Computed values

1. BaBe2Si2O7 (space group Pmn21), F on O's site, site 4b at 0.13 0.73 0.86: HSE06 (+1/-1) charge transition level above the VBM 5.85 eV, (+1/-1) charge transition level below the CBM 1.79 eV
2. ordered Hg$_{0.125}$Cd$_{0.875}$Te (space group F$\bar{4}$3m), Te$_\text{i}$ center: HSE06 (+2/+1) charge transition level above the VBM 0.25 eV, (+2/+1) charge transition level below the CBM 1.03 eV, (+1/0) charge transition level above the VBM 0.30 eV, (+1/0) charge transition level below the CBM 0.97 eV
3. Cu$_2$CdSnSe$_2$S$_2$ (space group C2), In$_\text{Cd}$ center: DD-RSH-CAM (+1/0) charge transition level above the VBM 1.20 eV, (+1/0) charge transition level below the CBM 0.00 eV
4. monoclinic gallium oxide, Li$_\text{Ga}$ center: PBE0 (+1/0) charge transition level above the VBM 1.44 eV, (0/-1) charge transition level above the VBM 1.73 eV, (-1/-2) charge transition level above the VBM 2.00 eV